DFT results

| crystal | system | theory | remark | result |
|---|---|---|---|---|
| shorted parallel-plate capacitor made of (0001)-oriented WZ Al<sub>0.67</sub>Sc<sub>0.33</sub>N and (111)-oriented, titanium-terminated TiN electrodes | 8 cation planes thick, ordered alloy with zigzag chains of the rarer cation, rock-salt TiN strained to fit the film, abrupt single-domain model, with Sc in place of all the outermost cations at its top interface | RPBE on r²SCAN+rVV10 geometries | not checked against measurements; the electrode is strained by up to 5.6% | ΔE (P<sub>up</sub> state minus P<sub>down</sub> state) 0.51 J m⁻² |
| MFM capacitor at V = 0 (film: Pca21 Hf<sub>0.5</sub>Zr<sub>0.5</sub>O<sub>2</sub> (001), both electrodes: W (110)) | 8 cation planes thick, ordered alloy, bcc W strained to fit the film, abrupt single-domain model, polarization counted from cubic fluorite, with Hf in place of all the outermost cations at its top interface | PBEsol with a finer k-mesh on r²SCAN+rVV10 geometries | not checked against measurements | ΔE (P<sub>up</sub> state minus P<sub>down</sub> state) 0.00 J m⁻² |
| MFM capacitor at V = 0 (film: Pca21 HfO<sub>2</sub> (111), both electrodes: Ru (0001)) | 6 cation planes thick, hcp Ru strained to fit the film, abrupt single-domain model, polarization counted from cubic fluorite, with 1/2 O added for each outermost cation at its top interface | PBEsol with a finer k-mesh on r²SCAN+rVV10 geometries | not checked against measurements | ΔE (P<sub>up</sub> state minus P<sub>down</sub> state) -0.49 J m⁻² |
| a shorted capacitor of tetragonal (P4mm) PbZr0.5Ti0.5O3 (001) between Ir-ended IrAl(001) electrodes | 16 cation planes thick, ending in (Zr,Ti)O2 below and PbO above, ordered alloy, CsCl-type IrAl strained to fit the film, abrupt single-domain model | LDA on r²SCAN+rVV10 geometries | not checked against measurements; the electrode is strained by up to 5.7%; an energy is sensitive to the k-mesh | ΔE (P<sub>up</sub> state minus P<sub>down</sub> state) -0.19 J m⁻² |
| RuAl(110)/Pca2_1-Hf<sub>0.5</sub>Zr<sub>0.5</sub>O<sub>2</sub>(001)/RuAl(110) heterostructure under short-circuit boundary conditions | 8 cation planes thick, ordered alloy, CsCl-type RuAl strained to fit the film, abrupt single-domain model, polarization counted from cubic fluorite, with 1/2 F added for each outermost cation at its top interface | spin-polarized r²SCAN+rVV10 on geometries relaxed without spin | not checked against measurements | ΔE (P<sub>up</sub> state minus P<sub>down</sub> state) -0.35 J m⁻² |
| TiN(001)/P4mm-PbZr<sub>0.5</sub>Ti<sub>0.5</sub>O<sub>3</sub>(001)/TiN(001) capacitor under short-circuit boundary conditions | 16 cation planes thick, ending in (Zr,Ti)O2 below and PbO above, ordered alloy, rock-salt TiN strained to fit the film, abrupt single-domain model | PBEsol with a finer k-mesh on r²SCAN+rVV10 geometries | not checked against measurements; the electrode is strained by up to 5.5% | ΔE (P<sub>up</sub> state minus P<sub>down</sub> state) 0.56 J m⁻² |
| wurtzite AlN(0001) capacitor with Ru(0001) electrodes under short-circuit boundary conditions | 8 cation planes thick, hcp Ru strained to fit the film, abrupt single-domain model, with 1/3 H added for each outermost cation at its top interface | RPBE on r²SCAN+rVV10 geometries | not checked against measurements | ΔE (P<sub>up</sub> state minus P<sub>down</sub> state) -0.40 J m⁻² |
| (001)-oriented tetragonal P4mm PbTiO<sub>3</sub> sandwiched between SrO-terminated SrRuO<sub>3</sub>(001) (bottom) and Pd(001) (top), with the electrodes shorted | 17 cation planes thick, ending in TiO2, cubic perovskite SrRuO3 and fcc Pd strained to fit the film, abrupt single-domain model | LDA on r²SCAN+rVV10 geometries | not checked against measurements | ΔE (P<sub>up</sub> state minus P<sub>down</sub> state) 0.08 J m⁻² |
| IrO<sub>2</sub>/o-Hf<sub>0.5</sub>Zr<sub>0.5</sub>O<sub>2</sub>/IrO<sub>2</sub> stack in short circuit ((001)-oriented Pca2_1 film, O-terminated (100) electrodes) | 8 cation planes thick, ordered alloy, rutile IrO2 strained to fit the film, abrupt single-domain model, polarization counted from cubic fluorite, with 1 O added for each outermost cation at its top interface | RPBE on r²SCAN+rVV10 geometries | not checked against measurements | ΔE (P<sub>up</sub> state minus P<sub>down</sub> state) -1.02 J m⁻² |
| a shorted capacitor of polar (Pca21) Hf0.5Zr0.5O2 (001) between Mo(110) electrodes | 8 cation planes thick, ordered alloy, bcc Mo strained to fit the film, abrupt single-domain model, polarization counted from cubic fluorite, with V in place of all the outermost cations and 1/2 O added for each outermost cation at its top interface | r²SCAN+rVV10 | not checked against measurements | ΔE (P<sub>up</sub> state minus P<sub>down</sub> state) -0.82 J m⁻²; voltage on the top electrode that equalizes the depths of the two ferroelectric wells, to first order 0.76 V |